First-principles data

Y₆ScInN₈ (P2/m, monoclinic), Si substituting for N (Si_{N}) (site 3 of 4), 1/16 substitution; r2SCAN; total spin moment m_s of the cell 1 μ_B; largest local magnetic moment (spin contribution) 0.224 μ_B
Mo2STe3 (P3m1), neutral O interstitial, 36-atom cell; TM (remark: doubtful); total spin moment m_s of the cell 0.190 μ_B; largest local magnetic moment (spin contribution) 0.029 μ_B
H-type lanthanum pyrosilicate, neutral La vacancy (V_{La}) (site 2 of 4), periodic cell with 44 atoms; r2SCAN+D3(BJ)-ATM; total spin moment m_s of the cell 3 μ_B; largest local magnetic moment (spin contribution) 0.561 μ_B
FrRb₂Au₃Bi₂ (R3̄m, rhombohedral), Ge substituting for Bi (Ge_{Bi}), 1/8 substitution; HSE06; total spin moment m_s of the cell 1 μ_B; largest local magnetic moment (spin contribution) 0.193 μ_B